DFT-r2SCAN run on monoclinic Al3Pt in P2_1/m, No. 11 finished: average QTAIM atomic volume of Pt = 36.5 Å³, average QTAIM atomic volume of Al = 9.6 Å³